| Formula | Case | measured | Method | Remark | Result |
|---|---|---|---|---|---|
| diamond (001)–HfMo2 interface | - | - | r2SCAN with HSE06 band edges | this method failed its lab check | electron barrier 3.97 eV; hole barrier 1.33 eV |
| cubic Au (111) on InSe (0001) (P6_3/mmc) | - | - | r2SCAN+rVV10 with HSE06 band edges | this method failed a lab check: a barrier's change between two metals on one substrate | electron barrier -0.04 eV; hole barrier 1.16 eV |
| TiAl on BAs(110) | - | - | r2SCAN with HSE06 band edges | this method failed a lab check: a barrier's change between two contacts on one III–V crystal; this method failed a lab check: a barrier's change between two nitrides or other such compounds on Si or Ge | electron barrier 0.96 eV; hole barrier 0.80 eV |
| rhombohedral PdCoO2 (0001) on cubic CaO (100) | - | - | r2SCAN+rVV10 with HSE06 band edges | this method failed a lab check: a barrier's change between two metals on one substrate | electron barrier 2.00 eV; hole barrier 3.31 eV |
| β-Ga2O3 (001)–ErAs interface | - | - | r2SCAN with HSE06 band edges | this method failed its lab check; 4f levels left out | electron barrier -0.02 eV; hole barrier 4.21 eV |
| Si (001)–CoSi2 interface, with Ba segregated at the interface | - | - | r2SCAN with HSE06 band edges | this method failed its lab check | electron barrier 0.30 eV; hole barrier 0.82 eV |
| orthorhombic TiSi (001) on tetragonal AlInP2 (100) [zincblende (110)] | - | - | r2SCAN+rVV10 with HSE06 band edges | this method failed a lab check: a barrier's change between two metals on one substrate | electron barrier 0.85 eV; hole barrier 1.34 eV |
| SiGe (001)–Ni2Si interface | - | - | r2SCAN with HSE06 band edges | - | electron barrier 0.75 eV; hole barrier 0.29 eV |
| CdTe (001)–IrGa interface | - | - | r2SCAN with HSE06 band edges | this method failed its lab check | electron barrier 0.49 eV; hole barrier 0.75 eV |
| PtSe2 monolayer/Bi (0001) interface | - | - | r2SCAN+rVV10 with HSE06 band edges | this method failed a lab check: a barrier's change between two contacts, against spectra | electron barrier 0.401 eV; hole barrier 1.341 eV |
| TaSi2 on Si(110), with segregated Mo | - | - | r2SCAN with HSE06 band edges | this method failed its lab check | electron barrier 0.48 eV; hole barrier 0.64 eV |
| cubic LaCd (110) on cubic Dy2O3 (110) | - | - | r2SCAN+rVV10 with HSE06 band edges | this method failed a lab check: a barrier's change between two metals on one substrate; 4f levels left out | electron barrier 0.83 eV; hole barrier 4.66 eV |
| ZrW2 on SiGe(001) | - | - | r2SCAN with HSE06 band edges | this method failed its lab check | electron barrier 0.51 eV; hole barrier 0.53 eV |
| P213 CoSi(111) on Fm-3m ZrO2(111) | - | - | r2SCAN+rVV10 with HSE06 band edges | this method failed a lab check: a barrier's change between two metals on one substrate | electron barrier 1.49 eV; hole barrier 3.50 eV |
| β-Ga2O3 (001)–W2B interface | - | - | r2SCAN with HSE06 band edges | this method failed its lab check | electron barrier 0.21 eV; hole barrier 3.98 eV |
| W impurity on the Ti site at the interface between C54-phase TiSi2(311) and Si(111) | 1.3 x 10^14 cm^-2 | - | DFT-HSE06 | a nearly equal site gives another shift; an idealized interface; the same calculation in r2SCAN failed its lab check | electron barrier 0.38 eV; hole barrier 0.77 eV |
| amorphous Dy0.6Zr0.4O1.7 on GaN | - | - | r2SCAN with hybrid band edges | a learned potential made the glass; this method failed a lab check: barrier for electrons; 4f levels left out | electron barrier 1.304 eV |
| AlN (10-10)–ScH2 interface | - | - | r2SCAN with HSE06 band edges | this method failed its lab check | electron barrier 2.34 eV; hole barrier 3.27 eV |
| amorphous Si0.7Zr0.3O2 on Ge | - | - | r2SCAN with hybrid band edges | a learned potential made the glass; this method failed its lab check | electron barrier 3.695 eV; hole barrier 3.878 eV |
| V on ZnO(0001) | - | - | r2SCAN with HSE06 band edges | this method failed its lab check | electron barrier -0.48 eV; hole barrier 2.98 eV |
| ZrC on Si(111) | - | - | r2SCAN with HSE06 band edges | this method failed its lab check | electron barrier 0.37 eV; hole barrier 0.75 eV |
| Ge (110)–Ir2Si interface | - | - | r2SCAN with HSE06 band edges | - | electron barrier 0.66 eV; hole barrier -0.01 eV |
| tetragonal WSi2 (001) on SiO2 (110) (I-42d) | - | WSi2 on SiO2 (amorphous): Schottky barrier for electrons = 3.9 eV (film, SiO2 electron affinity taken as 0.9 eV, C-V) | r2SCAN+rVV10 with HSE06 band edges | this method failed a lab check: a barrier's change between two metals on one substrate | electron barrier 3.29 eV; hole barrier 4.53 eV |
| cubic FeRh (100) on cubic GaN (100) | - | - | r2SCAN+rVV10 with HSE06 band edges | this method failed a lab check: a barrier's change between two metals on one substrate | electron barrier 1.12 eV; hole barrier 1.89 eV |
| GaAs (110)–IrGe interface | - | - | r2SCAN with HSE06 band edges | this method failed a lab check: a barrier's change between two contacts on one III–V crystal; this method failed a lab check: a barrier's change between two nitrides or other such compounds on Si or Ge | electron barrier 0.72 eV; hole barrier 0.51 eV |
| Ni (001) on top of thortveitite-type Sc2Si2O7 (110) | - | - | r2SCAN+rVV10 with HSE06 band edges | - | electron barrier 1.93 eV |
| O-terminated diamond (110)–W5Si3 interface | - | - | r2SCAN with HSE06 band edges | this method failed its lab check | electron barrier 3.12 eV; hole barrier 2.18 eV |
| Si (001)–Hf3Si2 interface, with Au segregated at the interface | - | - | r2SCAN with HSE06 band edges | this method failed its lab check | electron barrier 0.39 eV; hole barrier 0.72 eV |
| TiAl (101) on top of SiC (110) (zinc blende type) | - | - | r2SCAN+rVV10 with HSE06 band edges | - | electron barrier 0.46 eV |
| As in place of Si at the interface of CoSi2(001) on Si(001), sevenfold | 1.69×10¹⁴ per cm² | - | DFT-r2SCAN | an idealized interface; this method failed its lab check | electron barrier 0.08 eV; hole barrier 0.69 eV |
| hexagonal Pt2B (0001) on tetragonal Cu2CdSnTe4 (101) | - | - | r2SCAN+rVV10 with HSE06 band edges | this method failed a lab check: a barrier's change between two metals on one substrate | electron barrier 0.05 eV; hole barrier 0.46 eV |
| SiGe (001)–NbAu2 interface | - | - | r2SCAN with HSE06 band edges | this method failed its lab check | electron barrier 0.68 eV; hole barrier 0.35 eV |